Simulation summary

| Crystal | Space group | Functional | Hole effective mass in the ab plane [mₑ] |
|---|---|---|---|
| Sr$_2$ZnMnO$_2$S$_2$ | P3m1, No. 156 | r2SCAN | 5.1 |